[r²SCAN] Ca3Pt2P3 [Cmcm]: density of states at the Fermi level = 0.25 per eV per atom
[r²SCAN] NdPd3S4 (neodymium palladium sulfide) [Pm-3n, #223]: density of states at the Fermi level = 0.43 per eV per atom
[r²SCAN] Sc2CuAl3 [Pmm2]: density of states at the Fermi level = 0.59 per eV per atom
[r²SCAN] Sc6C2PS3 [C2/m, #12]: density of states at the Fermi level = 0.18 per eV per atom
[r²SCAN] Mg-Ag-In compound Mg8Ag2In [C2/m, #12]: density of states at the Fermi level = 0.36 per eV per atom
[r²SCAN] Ca-Pt-Au compound Ca5Pt4Au [P4/mmm, #123]: density of states at the Fermi level = 0.19 per eV per atom
[r²SCAN] Ca-Pd-Bi compound CaPd4Bi [F-43m, #216]: density of states at the Fermi level = 0.82 per eV per atom
[r²SCAN] Hf2Ni2Si3 [Cmcm]: density of states at the Fermi level = 0.36 per eV per atom
[r²SCAN] Ca19In8N7 (calcium indium nitride) [Fm-3m, #225]: density of states at the Fermi level = 0.16 per eV per atom
[r²SCAN] La-Sc-In compound La5Sc4In4 [I4/m, #87]: density of states at the Fermi level = 0.67 per eV per atom
[r²SCAN] CaPaV2O8 (calcium protactinium vanadium oxide) [I-4m2, #119]: density of states at the Fermi level = 0.31 per eV per atom
[r²SCAN] Sr-Mg-Ag compound SrMg2Ag [Cmcm, #63]: density of states at the Fermi level = 0.52 per eV per atom
[r²SCAN] Hf-Ti-Pd-Au compound HfTiPdAu [P4mm, #99]: density of states at the Fermi level = 0.53 per eV per atom
[r²SCAN] ZrTiSnC [P63mc]: density of states at the Fermi level = 0.43 per eV per atom
[r2SCAN+rVV10] La3P2Te [Immm, #71]: density of states at the Fermi level = 0.32 per eV per atom
[r²SCAN] Ca2Pt6GeP [Pmmn]: density of states at the Fermi level = 0.45 per eV per atom